TaVCu6Zn4 (space group I4/mmm) (P = 10 GPa) was studied in r2SCAN (remark: without LO-TO splitting), where its highest Γ-point phonon frequency equals 307 cm^-1.
AgGaTe2 (space group I-42d) was studied in rev-vdW-DF2 (remark: without LO-TO splitting), where its highest Γ-point phonon frequency equals 173 cm^-1.
Within PBEsol, LiBSiS4 (space group I-4) (remark: without LO-TO splitting) is found to have a highest Γ-point phonon frequency of 662 cm^-1.
Within SevenNet-0 (machine-learned potential), Cd2AsI (space group I-42d) (P = 2 GPa) (remark: without LO-TO splitting) is found to have a highest Γ-point phonon frequency of 228 cm^-1.
V2NiCu (space group P4/mmm) was studied in PBEsol (remark: without LO-TO splitting), where its highest Γ-point phonon frequency equals 287 cm^-1.
HfZrGe2O8 (space group Cmmm) was studied in PBEsol (remark: without LO-TO splitting), where its highest Γ-point phonon frequency equals 787 cm^-1.
Within HSE06+D3, HfZrS2Se2 (space group Cm) (uniaxial strain ∥ [010]: +3%) (remark: without LO-TO splitting) is found to have a highest Γ-point phonon frequency of 308 cm^-1.
ZrAg5O3 (space group P31m) was studied in SevenNet-0 (machine-learned potential) (remark: without LO-TO splitting), where its highest Γ-point phonon frequency equals 641 cm^-1.
Ta2Zr4C3 (space group P3m1) was studied in SevenNet-0 (machine-learned potential) (remark: without LO-TO splitting), where its highest Γ-point phonon frequency equals 559 cm^-1.
MgAg2SnTe4 (space group I-4) was studied in HSE06 (remark: without LO-TO splitting), where its highest Γ-point phonon frequency equals 245 cm^-1.
TaNbW2Mo8 (space group P-1) ((100)-plane biaxial strain: +1.2%) was studied in MACE-MPA-0 (machine-learned potential) (remark: without LO-TO splitting), where its highest Γ-point phonon frequency equals 248 cm^-1.
Within PBEsol, MgSc2InN (space group P4/mmm) (remark: without LO-TO splitting) is found to have a highest Γ-point phonon frequency of 482 cm^-1.
Within PBEsol, BaCaSe2 (space group P63/mmc) (remark: without LO-TO splitting) is found to have a highest Γ-point phonon frequency of 241 cm^-1.
Within PET-MAD-S 1.6 (machine-learned potential), BaCaCu2Zn2 (space group P-3m1) (on the lattice of BaCaAg2Zn2) (remark: without LO-TO splitting) is found to have a highest Γ-point phonon frequency of 189 cm^-1.
Cu2Tl2STe3 (space group C2) was studied in PBEsol (remark: without LO-TO splitting), where its highest Γ-point phonon frequency equals 305 cm^-1.
BeS (space group P-3m1) (same cell size and shape as BeSe) was studied in SevenNet-l3i5+D3(BJ) (machine-learned potential) (remark: without LO-TO splitting), where its highest Γ-point phonon frequency equals 573 cm^-1.